At the ωB97X-D3(BJ) level, the reactant complex of the gas-phase protolysis TaBr4F + HF → TaBr3F2 + HBr (singlet) shows a r(H–Br) for the bond made in the reaction of 2.42 Å and a Mayer bond order (MBO) of the H–Br bond created during the reaction of 0.06.